First-principles data

| Compound | Symmetry | Case | Functional | Ionization energy [eV] |
|---|---|---|---|---|
| TeO3 | R-3c | (11-20) surface | DFT-r2SCAN | 9.02 |
| Be1 Cd1 S2 | I-42d, no. 122 | (102) slab | DFT-r2SCAN | 6.50 |